{"compound": "N₂NbTa", "space_group": "Pbcm", "system": "(2+2) SL", "method": "r2SCAN", "formation energy [eV/atom]": -1.28}
{"compound": "InS", "space_group": "Pnnm", "method": "PBEsol+D3(BJ)", "mean electron effective mass [m_e]": 0.33, "observed": "electron mass 0.4 m_e (orthorhombic)"}
{"compound": "PdPt₄V", "space_group": "C2/m", "method": "LDA", "density of states within about 0.4 eV of the Fermi level [states/eV per atom]": 1.115}
{"compound": "As₄CdHg", "space_group": "F222", "method": "M11-L", "theoretical band gap [eV]": 0.53}
{"compound": "Ni₂Pd₂Si", "space_group": "Cmmm", "system": "(1+1) SL", "method": "r2SCAN", "reflectance at 589 nm [%]": 57.58, "refractive index at 589 nm": 2.538, "extinction coefficient at 589 nm": 3.378, "refractive index at 193 nm": 1.280, "extinction coefficient at 193 nm": 1.730}
{"compound": "FPSrZn", "space_group": "P4/nmm", "method": "PBEsol", "median energy of the optical transitions [eV]": 4.502}
{"compound": "AlInPd₆", "space_group": "Fm3̄m", "system": "(1+1) SL", "method": "PET-OMat-S (machine-learned potential)", "shear modulus (Hill average) [GPa]": 37.43, "Young's modulus (Hill average) [GPa]": 103.3, "Poisson's ratio (Hill average)": 0.381, "longitudinal speed of sound in a polycrystal [km/s]": 4.335, "transverse speed of sound in a polycrystal [km/s]": 1.904, "elastic Debye temperature [K]": 255.6}
{"compound": "Ga2Te3", "space_group": "I41md", "method": "r2SCAN", "onset of strong absorption (10 per μm) [eV]": 2.472, "reflectance at 589 nm [%]": 28.53, "refractive index at 589 nm": 3.279, "extinction coefficient at 589 nm": 0.202, "refractive index at 193 nm": 1.582, "extinction coefficient at 193 nm": 2.184}
{"compound": "V2SnSb", "space_group": "Pmma", "system": "2 + 2 superlattice", "method": "SevenNet-l3i5 (machine-learned potential)", "shear modulus (Hill average) [GPa]": 47.34, "Young's modulus (Hill average) [GPa]": 125.4, "Poisson's ratio (Hill average)": 0.324, "longitudinal speed of sound in a polycrystal [km/s]": 5.021, "transverse speed of sound in a polycrystal [km/s]": 2.560, "elastic Debye temperature [K]": 316.4}
{"compound": "Al₂Te₃", "space_group": "I4₁md", "method": "PBEsol", "onset of strong absorption (10 per μm) [eV]": 2.677, "reflectance at 589 nm [%]": 28.61, "refractive index at 589 nm": 3.298, "extinction coefficient at 589 nm": 0.074, "refractive index at 193 nm": 1.301, "extinction coefficient at 193 nm": 2.241}
{"compound": "Hg3S2Se", "space_group": "Cc", "method": "TASK", "remark": "doubtful: so small a gap may close between the k-points", "median energy of the optical transitions [eV]": 3.347}
{"compound": "CdHgSe2", "space_group": "P4/mmm", "system": "3 + 3 superlattice", "method": "PBEsol", "volume [Å³/atom]": 22.7}